r2SCAN+D3(BJ) gives a freestanding sheet of rhombohedral YHBrI (space group R3m) (3-layer) (remark: doubtful) an EA of 3.18 eV.
hybrid DFT (HSE06) gives the monoclinic BiIn3Se6(010) surface (space group P2_1/m) (8.3-Å-thick slab) an EA of 3.99 eV.
DFT (r2SCAN) predicts that the (100) surface of Li2CdSiS4 (space group I-4) (14.0 Å film) has an EA of 2.78 eV.
HISS predicts that the monoclinic CaP4(010) surface (space group P2_1/c) (12.9-Å-thick slab) has an EA of 3.42 eV.